First-principles data

| Formula | Space group | Case | Functional | Remark | ΔEf [eV/atom] |
|---|---|---|---|---|---|
| Mg3HgTeSe3 | Imm2 | - | DFT-HSE06 | - | -1.05 |
| CsRbPdGe2 | #187 | - | DFT-PBEsol | - | -0.03 |
| GdAgO2 | P63/mmc | - | SevenNet-l3i5 (machine-learned potential) | - | -2.22 |
| LaTiNi2Ge2 | #164 | - | DFT-PBEsol | - | -0.79 |
| Ti3Te4 | P63/m | - | DFT-PBEsol | - | -0.80 |
| TaSn3S8 | P-3m1 | - | r2SCAN+D3(BJ) | - | -0.72 |
| Mn3Sn | #223 | - | DFT-PBEsol | not the ground state | 0.25 |
| ScGaCl6 | #5 | - | DFT-PBEsol | doubtful: it includes the strain energy of another functional's geometry | -1.74 |
| BaSrHgGe | #215 | - | DFT (LDA) | doubtful: it includes the strain energy of another functional's geometry | -0.53 |
| Cd2Hg2Se3Te | #156 | - | DFT-PBEsol | - | -0.35 |
| Ba2SnGeO6 | #123 | - | DFT-r2SCAN | - | -2.44 |
| GdCu2O4 | #88 | - | DFT-PBEsol | - | -1.71 |
| NbWB2 | #1 | P1 order with 55% unlike pairs | PET-OMAD-S (machine-learned potential) | - | -0.65 |
| ZrSn3S6Te2 | P3m1 | - | PET-MAD-S 1.6 (machine-learned potential) | doubtful: it includes the strain energy of another functional's geometry | -0.67 |
| Sc4IrCoPt2 | #166 | - | MACE-MPA-0 (machine-learned potential) | - | -0.96 |
| Cs2AgAuCl5F | #42 | - | DFT-PBEsol | - | -1.25 |
| Zr8Au4Zn3Hg | Immm | - | DFT-r2SCAN | - | -0.39 |
| ZrGe | #194 | started as wurtzite | DFT-r2SCAN | - | -0.48 |
| HgZnTe2 | #186 | - | DFT-PBEsol | - | -0.25 |
| Sc4RhCu3 | #123 | - | DFT-r2SCAN | - | -0.48 |
| Ca2In | #63 | - | DFT-PBEsol | - | -0.31 |
| FePd2Au | #166 | - | PET-OMat-S (machine-learned potential) | - | -0.07 |
| CaLu2TiP4 | #10 | - | vdW-DF-cx | doubtful: it includes the strain energy of another functional's geometry | -1.34 |
| Sc3CrN4 | #13 | - | MACE-MPA-0 (machine-learned potential) | - | -1.58 |